{"formula": "Mg3Cu2Hg2P4", "sg": "P-3m1", "xc": "HSE06 hybrid DFT", "remark": "doubtful: it includes the strain energy of another functional's geometry", "ΔE_f [eV/atom]": -0.2}